bare Ru(0001), reaction PhCOOH → C7H5O2* + H* (by O-H scission; PhCOOH = benzoic acid), 1.01 nm² cell; optB88-vdW//r2SCAN+rVV10 (remark: not checked against measurements); energy change of reaction from isolated reactants to adsorbed products -3.22 eV
pair of neutral Cl and Tc atoms in vacuum, lowest-lying state found, unrestricted orbitals; scalar-relativistic r2SCAN; number of spin-up minus spin-down electrons with the atoms 1.2 Å apart 0.00; number of spin-up minus spin-down electrons with the atoms 1.3 Å apart 4; number of spin-up minus spin-down electrons with the atoms 1.4 Å apart 4; number of spin-up minus spin-down electrons with the atoms 1.5 Å apart 4; number of spin-up minus spin-down electrons with the atoms 1.6 Å apart 4; number of spin-up minus spin-down electrons with the atoms 1.8 Å apart 4
NiSi in Pnma, #62, diffusion of interstitial sulfur, resting state: S_Ni + kicked-out Ni; r2SCAN+rVV10 on rescaled r2SCAN geometries (remark: not checked against measurements; the small cell strains the saddle, raising its energy; an unconverged hop may be higher; a lower path may have been missed); 3D migration energy barrier Em without zero-point correction 1.60 eV; 3D diffusion barrier with r2SCAN zero-point correction 1.59 eV
OH-terminated amorphous SiO2 (4.1 OH nm⁻²), C atom (in a molecule with no bond to the surface; bonded to 3 H and C; 2.9 Å above the adsorbate-free surface's top heavy atom) of intact adsorbed (3-aminopropyl)triethoxysilane, surface coverage 0.69 nm⁻²; PBEsol ΔSCF on r2SCAN+rVV10 geometries (remark: not checked against measurements; one small patch, and a learned potential made the glass; the surface is metastable, as it has a lower form); core-level C 1s binding-energy shift (relative to C bonded to 3 H and C in gaseous APTES) 0.63 eV
the gas-phase reaction RuCl2(CO)3 → RuCl(CO)3 + Cl; CCSD(T)//PBE0-D3(BJ) (remark: not checked against measurements); reaction enthalpy ΔrH at T = 298 K 288.5 kJ mol⁻¹
homogeneous gas-phase silylation step Ir(CH2CHCH2)(CO)3 + SiH4 → Ir(SiH3)(CO)3 + CH3CHCH2; transition-state theory with Eckart tunneling on PBE0-D3(BJ)//ωB97X-D3(BJ) (remark: not checked against measurements; part of the path wasn't followed, so the barrier may be higher; one step's saddle wasn't found in DFT); log10(k∞/cm³ molecule⁻¹ s⁻¹) at 100 °C -20.5; log10(k∞/cm³ molecule⁻¹ s⁻¹) at 200 °C -18.9; log10(k∞/cm³ molecule⁻¹ s⁻¹) at 300 °C -17.8; log10(k∞/cm³ molecule⁻¹ s⁻¹) at 400 °C -17.0
amorphous oxide with a metal composition of In:Ga:Zn = 10:1:1, O atom (bonded to 3 In and 1 Ga; 2.92 Å from the defect) at an O vacancy holding one H (charge +1; as H on metal; the missing O was bonded to 4 In; nearest metals In at 2.0 Å, In at 2.3 Å, In at 2.6 Å, In at 2.7 Å and Ga at 3.4 Å); LAK on r2SCAN geometries (remark: such values missed their lab check; a learned potential made the glass; the sign means little, as η is near 1); ¹⁷O QCC (C_Q) -0.59 MHz
the reaction SiI2N(C(CH3)(NCH3))(CH3)* → SiIN(C(CH3)(NCH3))(CH3)* + I* on Si-terminated IrSi(011) (axes b < a < c); rev-vdW-DF2 (remark: not checked against measurements); energy change of the surface reaction, each species adsorbed on its own -0.81 eV
a-InGaO (In:Ga = 1:5), In atom (with a share of the trapped electrons; neighbours O at 2.17, 2.18, 2.24, 2.34 and 2.48 Å; nearest metal In at 2.77 Å; 2.74 Å from the defect) at interstitial H (charge -1; as a hydroxyl; nearest metals Ga at 2.4 Å, Ga at 2.7 Å, In at 2.7 Å, Ga at 2.9 Å and Ga at 3.6 Å); r2SCAN ΔSCF (remark: not checked against measurements; a learned potential made the glass; metals trap two of the electrons, and in HSE06 such forms are almost never as stable as charge +1; includes a lasting rearrangement of the glass; without the cell's charged background, about 0.2 eV higher per unit of positive charge); In 3d XPS binding energy shift vs. the mean over In atoms in the defect-free film -0.20 eV
LiBaGe2 in Pnma, #62, DFT-r2SCAN optimised structure, b0 < a0 < c0; LAK; Sharvin conductance per unit area through the (001) plane 0.0556 ×10¹⁵ S/m²; Sharvin conductance per unit area through the (100) plane 0.271 ×10¹⁵ S/m²; Sharvin conductance per unit area through the (010) plane 0.231 ×10¹⁵ S/m²; Sharvin conductance per unit area through the (110) plane 0.226 ×10¹⁵ S/m²; Sharvin conductance per unit area through the (101) plane 0.231 ×10¹⁵ S/m²; Sharvin conductance per unit area through the (011) plane 0.216 ×10¹⁵ S/m²
Si52N56H16 model of Si-rich a-SiN:H with 13% hydrogen content, reaction Si-Si + H2O → Si-OH + H-Si of one molecule with one Si-Si bond, cleaving one typical 2.58 Å bond, attacked Si center with 3 N and 1 Si ligands, leaving Si with 3 N and 1 Si, angles to the bond at the leaving atom 100°, 117° and 123°; r2SCAN+rVV10 (remark: the glass is a bond-switching model); calculated electronic gap of the cell at k = 0 before the gas molecule enters 2.65 eV; calculated Eg(Γ) of the cell in the reactant complex 2.62 eV; calculated cell bandgap at the Γ point after the reaction 2.57 eV
Cs3Cu8Se6 in C2/m, #12, crystal structure from r²SCAN, cell edges b, c, a in order of increasing length; HSE06 + Boltzmann transport with a constant mean free path (remark: not checked against measurements); transverse ordinary magnetoresistance Δρ/ρ0 (three-axis mean, B × mean free path = 100 T·nm) 2.8 %; transverse ordinary magnetoresistance Δρ/ρ0 (three-axis mean, B × mean free path = 1000 T·nm) 65 %; orbital Δρ/ρ (B ∥ I, three-axis average, Bℓ = 100 T nm) 2.5 %; orbital Δρ/ρ (B ∥ I, three-axis average, Bℓ = 1000 T nm) 48 %
beta-Si3N4, magnesium-oxygen pair (Mg_Si–O_N), most stable configuration of each charge state; HSE06 (remark: not checked against measurements); relaxation volume for q = -1, EF at the VBM 7.5 Å³; relaxation volume of the defect with charge -1, electron chemical potential at the CBM 5.3 Å³; rate of change of the formation energy with equibiaxial tensile strain in (001), charge -1, Fermi level at the top of the valence band -134 meV/%; lowest slope of formation energy vs. tensile strain among defect orientations, uniaxial stress along [100], charge -1, Fermi level at the valence band maximum -83 meV/%; max. dE_f/dε over orientations (uniaxial stress ∥ [100], tensile ε > 0, q = -1, EF = E_VBM) 1 meV/%
Hf0.25Zr0.75O2 in the tetragonal P42/nmc phase with 6.25% germanium substitution on the cation sublattice, fully relaxed, single Zr23Hf7Ge2O64 SQS; LDA (remark: not checked against measurements); pseudocubic lattice parameter, shortest axis 5.013 Å; second-longest pseudocubic lattice parameter 5.029 Å; long-axis lattice parameter of the pseudocubic cell 5.099 Å
adlayer of tmeda on Ni-terminated δ-Ni2Si(100) (axes b < a < c), 1.05 nm² cell, tmeda: tetramethylethylenediamine; optB88-vdW//rev-vdW-DF2 (remark: not checked against measurements); average binding energy per adsorbate at 1.0 per nm², with negative meaning bound -2.56 eV; average binding energy per adsorbate at 1.9 per nm², with negative meaning bound -1.90 eV; average binding energy per adsorbate at 2.9 per nm², with negative meaning bound -1.38 eV
clean W(110), MoCl5 adsorbed on a full inhibitor layer of trimethylamine (bound by NMe3 → C3H8N* + ½ H2; 3.4 per nm²), cell footprint 1.48 nm²; transition-state theory on optB88-vdW//r2SCAN+rVV10 (remark: not checked against measurements; with estimated vibrations); activation energy of non-dissociative desorption at 400 °C (Arrhenius) 3.42 eV; log10 of the molecular desorption rate constant in s⁻¹ at 250 °C -14.3; log10 of the molecular desorption rate constant in s⁻¹ at 400 °C -7.0; log10 of the molecular desorption rate constant in s⁻¹ at 550 °C -2.3
polar o-Hf0.5Zr0.5O2 with 6.25% of the cations replaced by Ce, (111) layer under equibiaxial strain of -3%, one Hf15Zr15Ce2O64 special quasi-random cell, domain-wall-free polarization reversal through the tetragonal phase; r2SCAN+rVV10; average anion displacement relative to the cations 0.600 Å; Z* of an anion averaged over its travel -1.96 e
hydroxylated β-Ga2O3(010) with 5.8 terminal and 5.8 bridging OH/nm², reaction O-H* + O-GaMe2* → (O)2GaMe* + CH4 (later ligand exchange; following O-H* + GaMe3 → O-GaMe2* + CH4; the grafted Ga is bonded to one O and one OH of the surface), cell cross-section 1.37 nm² parallel to the surface; ωB97M-V//r2SCAN+rVV10 (remark: not checked against measurements); reaction energy to the separated products -0.16 eV; ΔEr at the best site identified, products at infinite separation -0.33 eV; reaction energy to the adsorbed products, before desorption -0.47 eV; ΔE_des of the gaseous product 0.31 eV
L10 PdZn; PBEsol + Boltzmann transport (remark: the same calculation in r2SCAN missed its lab check); phonon-limited electrical resistivity along a at 673 K 10.9 micro-ohm cm; phonon-limited electrical resistivity along c at 673 K 5.76 micro-ohm cm; direction-averaged phonon-limited resistivity at 673 K 8.41 micro-ohm cm
zinc-blende GaP in F-43m, Sb on Ga's site; r2SCAN with HSE06 band edges; no-phonon line energy for electron trapping by the defect in charge state +2 1.34 eV; E_rel (e⁻ capture at q = +2) 0.31 eV; average phonon energy for electron capture in charge state +2 36 meV; lower limit on the Huang–Rhys factor for electron capture by a center of charge +2 8.7; classical CC-diagram barrier to nonradiative electron trapping by a defect of charge +2 0.85 eV; PL FWHM (300 K, electron capture, initial charge +2) 0.32 eV
the gas-phase reaction AgCl(N2) → AgCl + N2; a collision-limit estimate on ωB97M-V//PBE0-D3(BJ) (remark: not checked against measurements; at the collision or kT/h limit); upper bound on log10(k∞/s⁻¹) at 400 °C 13.1
oxidation by aqueous peracetic acid (PAA) of the Si-H bond in silicon modeled as a Si(SiH3)2(OH)-H cluster, 3 additional explicit water molecules, 1 M etchant, stepwise oxidation; ωB97M-V/SMD//B3LYP-D4 (remark: this method missed its lab check; the change with temperature is unreliable); effective activation Gibbs energy at 80 °C (maximum rise above the lowest preceding minimum, reactants included) 108.0 kJ mol⁻¹; log10(k_Eyring/s⁻¹) per bond at 80 °C with 1 mol/L etchant -3.1
the aqueous cleavage of the Si-C bond of Si(OH)3-CH2Cl (a cluster model of a low-k film, as made or after a plasma) by water, 3 further explicit waters, in pure water, associative path; LC-ωPBE-D3(BJ)/SMD//B3LYP-D4 (remark: this method missed its lab check; the change with temperature is unreliable); per-bond log10 TST rate (rate in s⁻¹) in water alone at T = 80 °C -15.8; per-bond log10 TST rate (rate in s⁻¹) in water alone at T = 160 °C -12.2
OH-covered (0001) face of α-Al2O3 bearing 15.3 bridging OH groups per square nanometre, ordered monolayer of the aminosilane C16H21NSi (O-H* + R-SiMe2(NMe2) → O-SiMe2R* + HNMe2, R = biphenyl-4-yl); BEEF-vdW on rev-vdW-DF2 geometries (remark: not checked against measurements; a small difference, which magnifies errors); ΔE per added molecule (2.04 → 2.56 molecules/nm², ΔE < 0 favorable) 1.1 eV